Computed values

La3NiSi3 (lanthanum nickel silicide) in Imm2, No. 44 / r2SCAN (remark: the magnetic order is undecided) / net magnetic moment μ: 0.08 μB/atom
YRh4Ga3 in R-3m / r2SCAN / net magnetic moment μ: 0.00 μB/atom
ordered HfSe1.5S1.5 in Pm, No. 6 / r2SCAN+rVV10 / net magnetic moment μ: 0.00 μB/atom
La7Ga16HfO36 (lanthanum gallium hafnium oxide) in P1, No. 1 / r2SCAN (remark: the magnetic order is undecided) / net magnetic moment μ: 0.02 μB/atom